compound, system, method, remark, result
V_O near the SiO2/Si(001) interface, "0.0 Å into the Si from interface 1, total charge 0, reaction: Si-Si + NH3 → Si-NH2 + H-Si", RPBE, one path at one site in one model; the bonds that change differ from those named; may include a change elsewhere in the stack; not checked against measurements, energy of the initial state relative to the neutral site alone and NH3 in the gas 0.50 eV; energy of the final state relative to the neutral site alone and NH3 in the gas 1.26 eV
a regular Si-O bond near the interface of HfO2/SiO2 on Si0.75Ge0.25(001) strained to Si, "0.5 Å into the amorphous SiO2 from interface 1, the upper (001) face of Si0.75Ge0.25 against SiO2, total charge 0, reaction: Si-O + NH3 → Si-NH2 + H-O", HSE06, one path at one site in one model; the molecule starts bonded to another atom; may include a change elsewhere in the stack; not checked against measurements, energy of the initial state relative to the neutral site alone and NH3 in the gas -1.70 eV
a regular Si-O bond near the interface of orthorhombic Hf0.5Zr0.5O2(100) on amorphous SiO2, "0.6 Å into the amorphous SiO2 from interface 1, total charge 0, reaction: among the atoms of Si-O + NH3, a step that breaks Hf-O, Hf-O and N-H and forms Hf-O and O-H", r2SCAN+rVV10, one path at one site in one model; not checked against measurements, energy of the initial state relative to the neutral site alone and NH3 in the gas -1.82 eV; energy of the final state relative to the neutral site alone and NH3 in the gas 0.67 eV